We ran r²SCAN on DyVO4 (I41/a) and found that its formation energy per atom is -3.29 eV per atom.
We ran r²SCAN on the gallium technetium oxide GaTc3O12 (No. 146) (ISPIN = 1) and found that its formation energy per atom is -1.39 eV per atom.
We ran r2SCAN+rVV10 on AgIn4As3 (P-3m1) and found that its formation energy per atom is -0.06 eV per atom.
When CrMnIr4 (Pmmn) is calculated with GGA-PBEsol, the formation energy per atom is -0.13 eV per atom.
We ran r²SCAN on intermetallic Ca3RuCu2 (No. 63) (ISPIN = 1) and found that its formation energy per atom is -0.01 eV per atom.
We ran r²SCAN on O1 Si2 Ti5 (No. 12) and found that its formation energy per atom is -1.21 eV per atom.
When MgAl2Se4 (Cmmm) is calculated with r2SCAN+rVV10, the formation energy per atom is -1.11 eV per atom.
We ran r2SCAN+rVV10 on full-Heusler Sr2AuBi and found that its formation energy per atom is -0.97 eV per atom.
We ran r²SCAN on As1 S1 Th2 (No. 166) and found that its formation energy per atom is -1.82 eV per atom.
We ran r²SCAN on the barium oxide BaO (No. 186) and found that its formation energy per atom is -2.68 eV per atom. As measured, BaO (Fm-3m) has a formation enthalpy of -558 kJ/mol (298 K).
We ran r²SCAN on the scandium iridium boride ScIr3B2 (No. 191) and found that its formation energy per atom is -0.69 eV per atom.
When intermetallic MnAu2Sn3 (No. 160) is calculated with r²SCAN, the formation energy per atom is -0.12 eV per atom.